{"compound": "a-InGaO (In:Ga = 2:1)", "system": "O atom (neighbours In at 2.12 Å (which has 6 O), In at 2.16 Å (5 O), In at 2.20 Å (7 O), In at 2.27 Å (6 O)), pristine, quenched model 2", "method": "r2SCAN ΔSCF", "remark": "not checked against measurements; a learned potential made the glass", "ΔE_B(O 1s) with respect to the pristine-film O average [eV]": -0.68}
{"compound": "initially clean Al(100) after adsorption of 6.3 O atoms per nm²", "system": "removal of one surface atom as AlO(g), 1.27 nm^2 surface supercell", "method": "r2SCAN+rVV10", "remark": "not checked against measurements; a rebuilt layer, which a real surface needn't reach; an upper bound", "minimum removal energy over the sites sampled, any ligands coming from the surface [eV]": 6.71}